| Compound | Symmetry | System | Method | Result | expt. |
|---|---|---|---|---|---|
| CuNb2Se4 | P3m1 | - | r2SCAN+D4 | calculated energy band gap 0.00 eV | - |
| potassium thallium tungsten oxide KTlWO4 | P-1, No. 2 | - | r2SCAN+rVV10 | max. AOFM for longitudinal acoustic waves 125.1 10⁻¹⁵ s³/kg; Brillouin figure (n⁷p²/ρv)_max 439.2 10⁻⁹ m² s/kg | - |
| Li-Cu-Zn-Ga compound LiCu2Zn2Ga | P-3m1, No. 164 | - | PBEsol, Reuss's bound at 300 K | Reuss-averaged bulk modulus at room temperature (PBEsol) 92 GPa | - |
| Ta4Cu3 | P6/mmm | - | isotropic Eliashberg theory in PBEsol | superconducting critical temperature T_c from the isotropic Eliashberg equations 1.6 K | - |
| Cs2HfCl4F2 | C2/m, No. 12 | - | HSE | calculated energy band gap 5.71 eV | - |
| Ruddlesden-Popper Sr2ZrO4 | I4/mmm, No. 139 | - | r2SCAN+rVV10 | min. optical phonon freq. 35 cm^-1; highest Γ-point phonon frequency including LO–TO splitting 752 cm^-1 | - |
| MgCrHf2N4 | I-4m2 | - | r²SCAN | shear modulus 164.3 GPa; Young modulus 395 GPa | - |
| sodium tin iodide Na2SnI4 | C2/m, No. 12 | gap: HSE06, wavelength: 589, thickness: 500 | an independent-particle absorption spectrum (r2SCAN, shifted to HSE06's gap) | calculated optical absorption edge minus bandgap 0.04 eV; refractive index at 589 nm 2.51; Δn at 589 nm 0.688 | - |
| Rb3Au3Sb2 | R-3m | - | r²SCAN | calculated E_P at the smallest direct gap 0.26 eV | - |
| Ba-Sr-Zn compound Ba2Sr3Zn7 | P-62m, No. 189 | - | r2SCAN, from the optical spectrum | intraband plasma frequency 2.59 eV | - |
| potassium indium aluminum telluride K2InAlTe4 | I-42m, No. 121 | - | r2SCAN+rVV10 | density 4.61 g/cm3; energy above the convex hull of competing phases 3 meV atom⁻¹; cohesive energy 3.20 eV atom⁻¹ | - |
| anticotunnite dilithium sulfide | - | - | r²SCAN | density 1.77 g/cm3; energy above the convex hull of competing phases 60 meV atom⁻¹; cohesive energy 3.49 eV atom⁻¹ | Li2S (Fm-3m): density = 1.66 g/cm³, cohesive energy = 3.59 eV per atom (heats of formation) |